Crystal	Space group	System	Functional	Remark	Result
MgLuPd4In2	No. 166	-0.75% uniaxial strain along [0001]	r2SCAN	-	cell parameter a 4.658 Å; lattice constant c 22.44 Å; crystallographic density D_x 10.10 g/cm³; mean nearest-neighbour distance 2.757 Å; minimum distance from Pd to its nearest neighbors 2.740 Å; distance from Pd to its farthest first-shell neighbor 3.351 Å
HfC12	Fm-3m	-	r2SCAN	-	crystallographic density D_x 5.814 g/cm³; mean nearest-neighbour distance 1.540 Å; cell parameter a 7.170 Å; average distance from the C site to its 5 nearest neighbors 1.738 Å
Sr4CaO5	I4/m	-	PBEsol	-	bulk modulus B 97 GPa
Co2AgAl3	No. 156	on the lattice of Co2CuAl3	OFR2	-	theoretical bandgap 0.00 eV
Ag2HgSiS4	No. 31	-	MACE-MPA-0 (machine-learned potential)	-	lowest zone-center optical phonon frequency (negative if imaginary) 23.07 1/cm
LiVRhTl	No. 216	-	r2SCAN	doubtful	m_e* 0.69 m_0
HgCd2SSe2	No. 8	-	PBEsol	without LO-TO splitting	top zone-centre optical mode 263 1/cm
Ga2SiSe	No. 122	-	HSE06	-	E_form -0.31 eV/atom